an In vacancy near the interface of Al2O3 on cation-terminated In0.5Ga0.5As(001) (9.3 Å into the In0.5Ga0.5As from interface 2, the lower cation-terminated (001) face of In0.5Ga0.5As against Al2O3, at a site bonded to 4 As) was studied in TASK (remark: one site in one model; shallow levels aren't counted; the defect moves or rebonds away from this site), where its stable charge with the Fermi level at the VBM of In0.5Ga0.5As equals 1 e and its stable charge with the Fermi level at the CBM of In0.5Ga0.5As equals -3 e.